Calculated properties

formula & space group & theory & result \\
\hline
WVTe4 & No. 8 & LDA & density of states within about 0.2 eV of the Fermi energy 0.446 states/eV per atom \\
Ag4Mg5Tl & No. 123 & HSE06 & density of states within about 0.2 eV of the Fermi energy 0.253 states/eV per atom \\
LuMoN2 & No. 166 & WC & density of states within about 0.2 eV of the Fermi energy 0.405 states/eV per atom; mean magnitude of the group velocity on the Fermi surface 4.412 10⁵ m/s \\
IrRu4Ag3 & P3m1 & PBEsol & density of states within about 0.2 eV of the Fermi energy 0.715 states/eV per atom \\